Compound  System  Theory  Remark  Result
RuO on O-precovered Ru(0001) (7.9 O/nm²)  surface cell area 1.02 nm²  r2SCAN+rVV10//rev-vdW-DF2  the same calculation in rev-vdW-DF2 missed its lab check on clean surfaces  energy of formation from Ru(s), H$_{2}$O(g) and H$_{2}$(g) 2.70 eV; adsorption energy penalty vs. the clean surface (positive = weaker binding) 1.39 eV
chlorine substituting for oxygen in amorphous InGaZnO$_{4}$ generated with a cooling rate of 3 K/ps  O site originally coordinated by Ga (1.84 Å) and two In (2.06, 2.12 Å), E$_{F}$ at the CBM, referenced to ½Cl$_{2}$ and ½O$_{2}$  DD-PBE0  a learned potential made the glass; not checked against measurements; one site in one model  defect formation energy, q = +1 2.75 eV